LAK on r2SCAN geometries predicts that an O atom (bonded to 2 In and 1 Ga; to 3 In and 1 Ga without the defect; 2.19 Å from the defect) at an O vacancy (charge +2; the missing O was bonded to 2 In and 1 Ga; nearest metals In at 2.2 Å, In at 2.2 Å, Ga at 2.3 Å, Ga at 3.5 Å and Ga at 3.5 Å) in amorphous InGaO_x (In/Ga = 1/1) (remark: such values missed their lab check; a learned potential made the glass) has a ¹⁷O quadrupolar coupling constant C_Q of 4.95 MHz.

DFT (r2SCAN) gives an O atom (bonded to 2 In, 1 Ga and 1 Zn; 3.32 Å from the defect) at an O vacancy holding one H (charge +1; as H on metal; the missing O was bonded to 1 In and 2 Ga; nearest metals Ga at 1.8 Å, In at 2.0 Å, Ga at 2.7 Å, Zn at 3.2 Å and In at 3.3 Å) in amorphous 2:1:1 indium-gallium-zinc oxide (remark: such values missed their lab check; a learned potential made the glass) a ¹⁷O quadrupolar coupling constant C_Q of -2.63 MHz and an electric field gradient asymmetry parameter of 0.28.

DFT (r2SCAN) predicts that an O atom (bonded to 3 In and 1 Zn; 2.56 Å from the defect) at interstitial H (charge -1; as a hydroxyl; nearest metals Ga at 2.3 Å, In at 2.4 Å, In at 2.6 Å, Zn at 2.7 Å and In at 2.7 Å) in amorphous In-Ga-Zn oxide (In:Ga:Zn = 4:1:1) (remark: such values missed their lab check; a learned potential made the glass; metals trap two of the electrons, and in HSE06 such forms are almost never as stable as charge +1; the sign means little, as η is near 1) has a ¹⁷O quadrupolar coupling constant C_Q of -2.26 MHz and an electric field gradient asymmetry parameter of 0.91.

r2SCAN with semicore states gives an O atom (bonded to 3 In and 1 Zn at 2.01 to 2.29 Å) in low-density amorphous structure of InGaZnO₄ at 5.24 grams per cubic centimetre (defect-free quenched configuration #1) (remark: such values missed their lab check; a learned potential made the glass) a ¹⁷O quadrupolar coupling constant C_Q of 2.03 MHz.

DFT (r2SCAN) gives an O atom (bonded to 2 In, 1 Ga and 1 Zn; 3.12 Å from the defect) at interstitial H (charge +1; as a hydroxyl; nearest metals Ga at 2.4 Å, In at 2.6 Å, In at 2.7 Å, In at 2.8 Å and In at 3.1 Å) in amorphous In-Ga-Zn oxide (In:Ga:Zn = 2:1:3) (remark: such values missed their lab check; a learned potential made the glass) a ¹⁷O quadrupolar coupling constant C_Q of -3.01 MHz and an electric field gradient asymmetry parameter of 0.62.

LAK on r2SCAN geometries predicts that an O atom (bonded to 3 In; 3.26 Å from the defect) at an O vacancy holding two H (charge 0; as two H on metals; the missing O was bonded to 3 In and 1 Zn; nearest metals In at 2.1 Å, In at 2.2 Å, Zn at 2.3 Å, In at 3.1 Å and In at 3.2 Å) in amorphous 10:1:1 indium-gallium-zinc oxide (remark: such values missed their lab check; a learned potential made the glass) has a ¹⁷O quadrupolar coupling constant C_Q of 3.42 MHz.

DFT (r2SCAN) gives an O atom (bonded to 1 Ga and 2 Zn; 2.68 Å from the defect) at an O vacancy holding one H (charge +1; as H on metal; the missing O was bonded to 1 In, 1 Ga and 1 Zn; nearest metals Ga at 1.8 Å, In at 2.1 Å, Zn at 2.5 Å, Ga at 2.8 Å and Zn at 3.4 Å) in amorphous In-Ga-Zn oxide (In:Ga:Zn = 1:2:1) (remark: such values missed their lab check; a learned potential made the glass) a ¹⁷O quadrupolar coupling constant C_Q of 5.48 MHz and an electric field gradient asymmetry parameter of 0.51.

DFT (r2SCAN) gives an O atom (bonded to 1 In, 1 Ga and 2 Zn; 3.79 Å from the defect) at an O vacancy holding two H (charge +2; as one H on metal and a hydroxyl; the missing O was bonded to 1 Ga and 3 Zn; nearest metals Ga at 1.7 Å, Zn at 2.1 Å, Zn at 2.2 Å, Zn at 2.7 Å and Ga at 3.0 Å) in amorphous In-Ga-Zn oxide (In:Ga:Zn = 1:3:2) (remark: such values missed their lab check; a learned potential made the glass; includes a lasting rearrangement of the glass) a ¹⁷O quadrupolar coupling constant C_Q of -1.53 MHz and an electric field gradient asymmetry parameter of 0.69.

DFT (r2SCAN) gives an O atom (bonded to 2 Ga and 1 Zn at 1.80 to 1.96 Å) in amorphous 1:1:2 indium-gallium-zinc oxide (defect-free quenched configuration #5) (remark: such values missed their lab check; a learned potential made the glass) a ¹⁷O quadrupolar coupling constant C_Q of 5.86 MHz and an electric field gradient asymmetry parameter of 0.07.

LAK on r2SCAN geometries predicts that an O atom (bonded to 3 In and 1 Zn; 2.93 Å from the defect) at interstitial H (charge -1; as H on metal; nearest metals Zn at 1.7 Å, Zn at 1.8 Å, In at 2.6 Å, In at 2.9 Å and Ga at 3.0 Å) in amorphous 5:1:6 indium-gallium-zinc oxide (remark: such values missed their lab check; a learned potential made the glass; usually not the lowest form at this charge) has a ¹⁷O quadrupolar coupling constant C_Q of 3.93 MHz.

DFT (r2SCAN) predicts that an O atom (bonded to 2 In and 2 Zn; 3.41 Å from the defect) at interstitial H (charge -1; as a hydroxyl; nearest metals Zn at 2.5 Å, Ga at 2.9 Å, In at 2.9 Å, Ga at 2.9 Å and In at 3.0 Å) in amorphous 3:1:2 indium-gallium-zinc oxide (remark: such values missed their lab check; a learned potential made the glass; it may ionize in a larger cell; metals trap two of the electrons, and in HSE06 such forms are almost never as stable as charge +1; the sign means little, as η is near 1) has a ¹⁷O quadrupolar coupling constant C_Q of 1.37 MHz and an electric field gradient asymmetry parameter of 0.96.

DFT (r2SCAN) predicts that an O atom (bonded to 1 In and 2 Ga at 1.82 to 2.28 Å) in amorphous InGaO_x (In/Ga = 1/2) (defect-free quenched configuration #1) (remark: such values missed their lab check; a learned potential made the glass) has a ¹⁷O quadrupolar coupling constant C_Q of 5.24 MHz and an electric field gradient asymmetry parameter of 0.57.

DFT (r2SCAN) predicts that an O atom (bonded to 2 In and 2 Zn; 2.80 Å from the defect) at interstitial H (charge -1; as a hydroxyl; nearest metals Zn at 2.3 Å, Zn at 2.3 Å, Zn at 2.4 Å, Zn at 2.5 Å and Zn at 2.7 Å) in amorphous InZnO_x (In/Zn = 1/3) (remark: such values missed their lab check; a learned potential made the glass; it may ionize in a larger cell; metals trap two of the electrons, and in HSE06 such forms are almost never as stable as charge +1; includes a lasting rearrangement of the glass) has a ¹⁷O quadrupolar coupling constant C_Q of -1.11 MHz and an electric field gradient asymmetry parameter of 0.69.

HSE06 on r2SCAN geometries gives an O atom (bonded to 2 In and 1 Ga at 1.80 to 2.15 Å) in amorphous 2:2:1 indium-gallium-zinc oxide (defect-free quenched configuration #6) (remark: such values missed their lab check; a learned potential made the glass) a ¹⁷O quadrupolar coupling constant C_Q of 5.56 MHz.

r2SCAN with semicore states gives an O atom (bonded to 1 In, 1 Ga and 2 Zn at 1.87 to 2.23 Å) in amorphous 1:1:4 indium-gallium-zinc oxide (defect-free quenched configuration #3) (remark: such values missed their lab check; a learned potential made the glass) a ¹⁷O quadrupolar coupling constant C_Q of 2.66 MHz.

LAK on r2SCAN geometries predicts that an O atom (bonded to 1 In, 1 Ga and 1 Zn; 3.27 Å from the defect) at an O vacancy holding two H (charge +2; as one H on metal and a hydroxyl; the missing O was bonded to 1 In, 1 Ga and 1 Zn; nearest metals Ga at 2.1 Å, Zn at 2.5 Å, In at 2.7 Å, Zn at 3.3 Å and Ga at 3.5 Å) in amorphous 1:3:6 indium-gallium-zinc oxide (remark: such values missed their lab check; a learned potential made the glass) has a ¹⁷O quadrupolar coupling constant C_Q of 4.69 MHz.

HSE06 on r2SCAN geometries predicts that an O atom (bonded to 4 In; 2.63 Å from the defect) at an O vacancy holding two H (charge +2; as one H on metal and a hydroxyl; the missing O was bonded to 1 In and 2 Ga; nearest metals In at 1.8 Å, Ga at 1.8 Å, Ga at 2.7 Å, Ga at 2.9 Å and Ga at 3.5 Å) in amorphous InGaO_x (In/Ga = 3/1) (remark: such values missed their lab check; a learned potential made the glass) has a ¹⁷O quadrupolar coupling constant C_Q of -2.49 MHz.

LAK on r2SCAN geometries predicts that an O atom (bonded to 3 Ga; 3.09 Å from the defect) at interstitial H (charge -1; as H on metal; nearest metals Ga at 1.8 Å, In at 2.0 Å, Ga at 2.8 Å, Ga at 3.0 Å and Ga at 3.2 Å) in amorphous 2:3:1 indium-gallium-zinc oxide (remark: such values missed their lab check; a learned potential made the glass; usually not the lowest form at this charge) has a ¹⁷O quadrupolar coupling constant C_Q of 5.11 MHz.

HSE06 on r2SCAN geometries gives an O atom (bonded to 1 In and 2 Zn; to 1 In and 3 Zn without the defect; 2.70 Å from the defect) at interstitial H (charge +1; as a hydroxyl; nearest metals Zn at 2.5 Å, Zn at 2.6 Å, Zn at 2.6 Å, Zn at 2.7 Å and Zn at 2.7 Å) in amorphous InZnO_x (In/Zn = 1/1) (remark: such values missed their lab check; a learned potential made the glass; the structure isn't a minimum in HSE06; includes a lasting rearrangement of the glass) a ¹⁷O quadrupolar coupling constant C_Q of 3.20 MHz.

HSE06 on r2SCAN geometries gives an O atom (bonded to 2 Ga and 1 Zn; 3.00 Å from the defect) at interstitial H (charge +1; as a hydroxyl; nearest metals Ga at 2.2 Å, Ga at 2.3 Å, Ga at 2.6 Å, Ga at 2.8 Å and Ga at 3.4 Å) in amorphous Ga-Zn oxide (Ga:Zn = 2:1) (remark: such values missed their lab check; a learned potential made the glass) a ¹⁷O quadrupolar coupling constant C_Q of 5.65 MHz.

LAK on r2SCAN geometries gives an O atom (bonded to 4 In at 2.09 to 2.40 Å) (the lower in coupling of 2 such) in amorphous InZnO_x (In/Zn = 5/1) (defect-free quenched configuration #2) (remark: such values missed their lab check; a learned potential made the glass; the sign means little, as η is near 1) a ¹⁷O quadrupolar coupling constant C_Q of -2.51 MHz.

LAK on r2SCAN geometries gives an O atom (bonded to 3 Zn; 3.44 Å from the defect) at an O vacancy (charge +2; the missing O was bonded to 3 In and 1 Zn; nearest metals In at 2.3 Å, Zn at 2.5 Å, In at 2.7 Å, In at 3.2 Å and In at 3.3 Å) in amorphous In-Zn oxide (In:Zn = 1:2) (remark: such values missed their lab check; a learned potential made the glass) a ¹⁷O quadrupolar coupling constant C_Q of 4.51 MHz.

DFT (r2SCAN) predicts that an O atom (bonded to 1 In and 3 Zn; 3.25 Å from the defect) at an O vacancy holding one H (charge +1; as H on metal; the missing O was bonded to 4 Zn; nearest metals Zn at 2.0 Å, Zn at 2.1 Å, Zn at 2.2 Å, Zn at 2.6 Å and Zn at 3.6 Å) in amorphous InZnO_x (In/Zn = 1/5) (remark: such values missed their lab check; a learned potential made the glass; includes a lasting rearrangement of the glass) has a ¹⁷O quadrupolar coupling constant C_Q of 3.28 MHz and an electric field gradient asymmetry parameter of 0.49.

HSE06 on r2SCAN geometries gives an O atom (bonded to 3 In; to 3 In and 1 Ga without the defect; 3.22 Å from the defect) at an O vacancy holding two H (charge +2; as one H on metal and a hydroxyl; the missing O was bonded to 3 In and 1 Zn; nearest metals In at 2.1 Å, In at 2.1 Å, In at 2.6 Å, Zn at 2.7 Å and In at 3.6 Å) in amorphous 5:1:3 indium-gallium-zinc oxide (remark: such values missed their lab check; a learned potential made the glass; includes a lasting rearrangement of the glass) a ¹⁷O quadrupolar coupling constant C_Q of 2.69 MHz.